formula & space group & functional & formation energy [eV per atom] \\
\hline
W$_{7}$Ir & Pm$\bar{3}$, cubic & PET-MAD-S 1.6 (machine-learned potential) & -0.01 \\
LaTaNbIr$_{2}$ & I$\bar{4}$m2, tetragonal & optB88-vdW & -0.61 \\
Rh2CuZn3 & Cmmm & DFT (r2SCAN) & -0.39 \\
Ti$_{4}$GaC$_{2}$As & P$\bar{6}$m2, hexagonal & PET-OMAD-S (machine-learned potential) & -0.91 \\
ordered Na$_{0.5}$Li$_{0.5}$BeBi & P$\bar{3}$m1, trigonal & DFT (r2SCAN) & -0.09 \\
NaPbSb & F-43m & WC & -0.15 \\
CdZn$_{6}$O$_{7}$ & R3m, rhombohedral & DFT (r2SCAN) & -1.54 \\
ordered Hf$_{0.25}$Zr$_{0.75}$O$_{2}$ & P2/m, monoclinic & DFT (PBEsol) & -3.46 \\